Simulation summary

Crystal; System; Theory; Cl-Ga separation at the saddle point (bond formed in the reaction) [Å]; Si-F separation at the saddle point (bond formed in the reaction) [Å]; Silicon-chlorine distance in the transition-state geometry, for the bond that breaks [Å]; Fluorine-gallium distance in the transition-state geometry, for the bond that breaks [Å]; Lower-bound estimate of the imaginary harmonic frequency at the transition state [cm-1]
six-coordinated surface site of GaF3(01-12); ligand transfer F* + SiHCl(CH3)2 → Cl* + SiHF(CH3)2, which hands Cl to a top Ga atom (originally bonded to 6 F), in-plane supercell area: 2.01 nm2; r2SCAN+rVV10; 2.84; 3.23; 2.14; 2.00; 38